{"compound": "BaGdO3", "space_group": "R-3c, no. 167", "method": "DFT-HSE06", "formation energy [eV per atom]": -2.62}
{"compound": "Sc4TiN5", "space_group": "I4/mmm", "method": "r²SCAN+rVV10", "volume [Å³ per atom]": 10.9}